First-principles data

| Compound | Case | Method | Remark | Result |
|---|---|---|---|---|
| amorphous HfO2 with 6.7 OH per nm² | reaction O-H* + Hf(NMe2)4 → O-Hf(NMe2)3* + HNMe2 (Hf(NMe2)4 = tetrakis(dimethylamido)hafnium) at a full inhibitor layer of trichloro(propyl)silane (bound by Si(nPr)Cl3 + H* → SiC3H7Cl2* + HCl; 2.5 per nm²), 1.19 nm² cell | r2SCAN+rVV10 | a surface atom is drawn up, over an unknown barrier; an unconfirmed saddle; one patch of a glass that a learned potential made | reacting H-N distance at the transition state 2.04 Å; reacting Hf-O distance at the transition state 2.41 Å; reacting O-H distance at the transition state 0.98 Å; reacting Hf-N distance at the transition state 2.10 Å |
| a-SiO₂ with a surface OH coverage of 4.1 per nm² | reaction O-H* + Zr(NMe2)4 → O-Zr(NMe2)3* + HNMe2 (Zr(NMe2)4 = tetrakis(dimethylamido)zirconium) at a full inhibitor layer of (dimethylamino)trimethylsilane (bound by SiMe3(NMe2) + H* → SiC3H9* + C2H7N; 2.8 per nm²), supercell area of 1.45 nm² | r2SCAN+rVV10 | one patch of a glass that a learned potential made; the slab has a lower form | reacting H-N distance at the transition state 1.38 Å; reacting Zr-O distance at the transition state 3.95 Å; reacting O-H distance at the transition state 1.11 Å; reacting Zr-N distance at the transition state 2.25 Å |
| a-Si₃N₄ surface bearing 4.3 NH₂ groups and 4.3 NH groups per nm² | reaction N-H* + HfCp(NMe2)3 → N-Hf(C5H5)(NMe2)2* + HNMe2 (HfCp(NMe2)3 = (cyclopentadienyl)tris(dimethylamido)hafnium) at a full inhibitor layer of 1,2,4-triazole (bound by triazole + NH2* → C2H2N3* + NH3; 3.4 per nm²), less one molecule per cell,, supercell area of 1.16 nm² | r2SCAN+rVV10 | an unconfirmed saddle; one patch of a glass that a learned potential made; the slab has a lower form | reacting H-N distance at the transition state (shorter of two) 1.02 Å; reacting H-N distance at the transition state (longer of two) 2.29 Å; reacting Hf-N distance at the transition state (shorter of two) 2.25 Å; reacting Hf-N distance at the transition state (longer of two) 3.04 Å |